With r2SCAN+rVV10, we obtain for K2CuNbSe4 (space group Fddd, #70) an abs(CQ) for Cu of 7.31 MHz, a maximum copper nuclear quadrupole resonance (NQR) frequency of 3.81 MHz, an electric field gradient Vzz at Nb of -4.03 ×10²¹ V/m², an asymmetry parameter of the electric field gradient at Nb of 0.83, an abs(CQ) for Nb of 31.2 MHz and a maximum niobium nuclear quadrupole resonance (NQR) frequency of 4.90 MHz.
With DFT (r2SCAN), we obtain for IrPd2Ga2 (space group Cmmm) an abs(CQ) for Ga of 3.36 MHz and a maximum gallium nuclear quadrupole resonance (NQR) frequency of 1.69 MHz.